DFT results

r2SCAN+rVV10 run on Th3TlC in Pm-3m finished: volume = 26.1 Å³/atom
G₀W₀@r2SCAN (with r2SCAN's spin-orbit coupling added) run on ScNa3Br6 in #163 finished: computed direct QP gap (G₀W₀+SOC) = 6.38 eV, computed minimum direct gap minus fundamental gap from G0W0 with spin-orbit coupling = 0.06 eV
r²SCAN run on Ca4LiB3N6 in #229 finished: heat of formation = -1.34 eV atom⁻¹
a thermal average over PBEsol's bands (fitted to HSE06's, with spin-orbit coupling) run on ZnCdTe2 in #122, carriers: holes finished: hole transport effective mass m*σ from HSE06 bands = 0.514 m0